DFT results

1. Fe₂Mn₂O₇ (iron manganese oxide) (space group Fdd2, orthorhombic): PBE+U ΔH_f -1.55 eV per atom